Calculated properties

Within r2SCAN, the (11-20) surface of tantalum niobium carbide (TaNbC2) (space group R-3m) (7.9-Å-thick slab) is found to have a ⟨dNN⟩ of 2.143 Å, a vertical distance between the film's topmost and bottommost nuclei of 6.381 Å and a shortest interatomic distance d_min of 2.084 Å. A (110) film of LaSe (about 8 Å thick, with Pb for the outermost La) was studied in PBEsol, where its ⟨dNN⟩ equals 2.962 Å, its thickness between the outermost atoms equals 6.749 Å and its shortest interatomic distance between a substituted site and the remainder of the film equals 3.011 Å. The (10-10) surface of Mg2Y Laves phase (15.6-Å-thick slab) was studied in PBEsol, where its ⟨dNN⟩ equals 3.100 Å, its vertical distance between the film's topmost and bottommost nuclei equals 14.17 Å and its shortest interatomic distance d_min equals 2.893 Å. Within PBEsol, the (001) surface of rutile-type PdF2 (space group P42/mnm) (6.9 Å film) is found to have a ⟨dNN⟩ of 2.023 Å, a vertical distance between the film's topmost and bottommost nuclei of 4.986 Å and a shortest interatomic distance d_min of 1.991 Å. Within PBEsol, the (001) surface of IrO2 (space group P42/mnm) (4.7 Å film) is found to have a ⟨dNN⟩ of 1.901 Å, a vertical distance between the film's topmost and bottommost nuclei of 3.090 Å and a shortest interatomic distance d_min of 1.875 Å. Within PBE, the (11-20) surface of AgAl intermetallic (space group P-6m2) (7.4-Å-thick slab) is found to have a ⟨dNN⟩ of 2.708 Å, a vertical distance between the film's topmost and bottommost nuclei of 5.790 Å and a shortest interatomic distance d_min of 2.677 Å. The (001) surface of α-tungsten disilicide (3.9-Å-thick slab) was studied in PBE, where its ⟨dNN⟩ equals 2.537 Å, its vertical distance between the film's topmost and bottommost nuclei equals 2.503 Å and its shortest interatomic distance d_min equals 2.503 Å. The (11-20) surface of magnesium tin arsenide (MgSnAs2) (space group R3m) (6.5-Å-thick slab) was studied in PBE, where its ⟨dNN⟩ equals 2.579 Å, its vertical distance between the film's topmost and bottommost nuclei equals 4.998 Å and its shortest interatomic distance d_min equals 2.520 Å. Within PBEsol, the (010) surface of Au3Ag intermetallic (space group C2/m) (4.3-Å-thick slab) is found to have a ⟨dNN⟩ of 2.793 Å, a vertical distance between the film's topmost and bottommost nuclei of 2.809 Å and a shortest interatomic distance d_min of 2.762 Å. Within PBEsol, the (010) surface of Pb2O3 (space group Cmcm) (22.2 Å film) is found to have a ⟨dNN⟩ of 2.229 Å, a vertical distance between the film's topmost and bottommost nuclei of 21.31 Å and a shortest interatomic distance d_min of 2.172 Å. Within PBEsol, the (110) surface of B2 IrAl (space group Pm-3m) (8.5 Å film) is found to have a ⟨dNN⟩ of 2.539 Å, a vertical distance between the film's topmost and bottommost nuclei of 6.564 Å and a shortest interatomic distance d_min of 2.494 Å. The (100) surface of NiFe intermetallic (space group C2/m) (4.1-Å-thick slab) was studied in PBE, where its ⟨dNN⟩ equals 2.416 Å, its vertical distance between the film's topmost and bottommost nuclei equals 2.027 Å and its shortest interatomic distance d_min equals 2.404 Å. Within r²SCAN+D3(BJ), a free-standing 2D crystal of hafnium titanium selenide (Hf4TiSe10) (space group C2/m) (1 layer thick) is found to have a ⟨dNN⟩ of 2.629 Å, a thickness between the outermost atoms of 3.159 Å, a unit cell dimension a of 3.722 Å and a unit-cell edge length b of 32.13 Å. The (11-20) surface of Ta2AsP (space group P-6m2) (10.1 Å film) was studied in PBE, where its ⟨dNN⟩ equals 2.528 Å, its vertical distance between the film's topmost and bottommost nuclei equals 9.105 Å and its shortest interatomic distance d_min equals 2.464 Å. The (100) surface of FHfN (space group Pmn21) (6.6-Å-thick slab) was studied in PBE, where its ⟨dNN⟩ equals 2.002 Å, its vertical distance between the film's topmost and bottommost nuclei equals 5.235 Å and its shortest interatomic distance d_min equals 1.951 Å. Within PBE, the (001) surface of hafnium nickel arsenide (HfNi4As2) (space group P42/mnm) (9.4-Å-thick slab) is found to have a ⟨dNN⟩ of 2.398 Å, a vertical distance between the film's topmost and bottommost nuclei of 7.941 Å and a shortest interatomic distance d_min of 2.301 Å. Within r2SCAN, the (001) surface of rock-salt magnesium sulfide (10.4-Å-thick slab) is found to have a ⟨dNN⟩ of 2.551 Å, a vertical distance between the film's topmost and bottommost nuclei of 7.944 Å and a shortest interatomic distance d_min of 2.500 Å. A (0001) surface slab of ruthenium (Ru) (ca. 9 Å thick, outermost ruthenium exchanged for nickel) was studied in PBE, where its ⟨dNN⟩ equals 2.534 Å, its thickness between the outermost atoms equals 6.033 Å and its shortest interatomic distance between a substituted site and the remainder of the film equals 2.534 Å. Within PBE, the (001) surface of CsGaS2-mC16 (16.6-Å-thick slab) is found to have a ⟨dNN⟩ of 2.625 Å, a vertical distance between the film's topmost and bottommost nuclei of 15.56 Å and a shortest interatomic distance d_min of 2.141 Å. Within PBE, the (11-20) surface of CuP3Si2 (space group P3m1) (5.6-Å-thick slab) is found to have a ⟨dNN⟩ of 2.239 Å, a vertical distance between the film's topmost and bottommost nuclei of 4.466 Å and a shortest interatomic distance d_min of 2.146 Å. The (11-20) surface of CdZnSe2 (space group P3m1) (8.3 Å film) was studied in PBEsol, where its ⟨dNN⟩ equals 2.453 Å, its vertical distance between the film's topmost and bottommost nuclei equals 6.906 Å and its shortest interatomic distance d_min equals 2.374 Å. Within PBEsol, the (11-20) surface of InGaAlAs3 (space group P3m1) (8.2 Å film) is found to have a ⟨dNN⟩ of 2.475 Å, a vertical distance between the film's topmost and bottommost nuclei of 7.081 Å and a shortest interatomic distance d_min of 2.437 Å. Within PBEsol, the (110) surface of B2 AuMg (18.4-Å-thick slab) is found to have a ⟨dNN⟩ of 2.796 Å, a vertical distance between the film's topmost and bottommost nuclei of 16.20 Å and a shortest interatomic distance d_min of 2.734 Å. A sheet of SnSSe (space group P63mc) (2 layers) was studied in r²SCAN+D3(BJ), where its ⟨dNN⟩ equals 2.627 Å, its thickness between the outermost atoms equals 9.130 Å and its average interlayer spacing equals 6.091 Å.